Crystal  Symmetry  Functional  Result  expt.
orthorhombic KSbCl4  #40  r2SCAN+rVV10  average volume per atom 28.2 Å3/atom  -
rhombohedral LiAgTa2O6  #146  at 0 K, r2SCAN+rVV10  largest clamped electro-optic coefficient 30.90 pm/V; clamped Pockels figure of merit n³r maximised over direction 362.1 pm/V; highest ratio of constant-strain n³r to relative permittivity along the field 7.55 pm/V  -
hexagonal BaMgGe4  #191  r²SCAN  hyperbolic bandwidth 0.15 eV; CIELAB chroma 1; CIE L* 82; red–green coordinate a* -1; colour coordinate b* 0.00; plasma energy (minimum over polarisation directions) 3.54 eV  -
rhombohedral PdCu4Al2  #166  r²SCAN  average volume per atom 12.7 Å3/atom  -
Ca2TiTaN4  R-3m  r²SCAN  heat of formation -1.53 eV/atom  -
cubic HfBe2  #227  r²SCAN  average volume per atom 12.9 Å3/atom  -
LiPd7  Fm-3m  r²SCAN  average volume per atom 14.6 Å3/atom  -
ZrSiTe  P-6m2  r2SCAN+rVV10  density ρ 5.48 g cm⁻³; cohesive energy (E_coh) 5.18 eV/atom; electronic DOS g(EF) 0.286 per eV per atom  ZrSiTe (tetragonal, P4/nmm): density = 6.309 g/cm³ (X-ray density from lattice parameters)
V2ReTc  Fm-3m  phonons alone in r2SCAN, at 300 K  electron MFP at room temperature from r²SCAN 20.2 nm  -
trigonal As2PTe3I3  #157  optB86b-vdW  heat of formation -0.07 eV/atom  -
monoclinic Bi2InS4Cl  #12  r2SCAN+rVV10  electron density-of-states effective mass 0.78 mₑ; m*e along the lightest axis 0.34 mₑ; maximum directional electron effective mass 1.20 mₑ; splitting between the lowest and next conduction bands at the conduction band minimum 0.46 eV; density of states effective mass of holes mdh 3.28 mₑ; hole effective mass in the lightest direction 1.01 mₑ  -
NaOs2P2  I4/mmm  r²SCAN  density ρ 9.89 g cm⁻³; E_hull (compound itself excluded from the hull) 35 meV atom⁻¹; cohesive energy (E_coh) 5.23 eV/atom; electronic DOS g(EF) 0.50 per eV per atom  -